Crystal, Space group, Case, Functional, Result
InPt2, Fd-3m, -, PET-OMAD-S (machine-learned potential), longitudinal speed of sound in a polycrystal 3.650 km/s; transverse speed of sound in a polycrystal 1.490 km/s; elastic Debye temperature 193.0 K
Al₂GaInN₄, "Cm, #8", -, GLLB-SC, calculated band gap 2.83 eV
Hg₂Cd₄SSe₅, "P3m1, #156", under uniaxial strain of +0.5% in the [0001] direction, LDA, volume 26.8 Å³/atom
Ta2Nb4AsP5, Imm2, +1% uniaxial strain along [001], r2SCAN, calculated band gap 0.00 eV